Computed values

At the PET-OMAD-S (machine-learned potential) level, B2 AlSc (-2.4% equibiaxial strain in (001)) (remark: without LO-TO splitting) shows a highest phonon wavenumber at q = 0 (without LO–TO splitting) of 295 1/cm. At the optB88-vdW level, Al2Y2GeSi [Amm2] (under 16 GPa) shows an electronic DOS in a window of about ±0.2 eV centered on the Fermi energy of 0.265 states/eV per atom. According to LAK, Nb2CuAl [Pmmm] (+2% biaxial strain in the (001) plane) has an electronic DOS in a window of about ±0.2 eV centered on the Fermi energy of 0.613 states/eV per atom and an avg. Fermi velocity v_F of 3.917 10⁵ m/s. At the PBEsol level, Ni5CoFe2 [Pmmm] (ε_biax = -2.4% in the (100) plane, all other strains zero) shows a mean nearest-neighbour distance of 2.409 Å, a shortest Fe–neighbor distance in the first coordination shell of 2.402 Å and a distance from iron to the furthest atom in its first coordination sphere of 2.443 Å.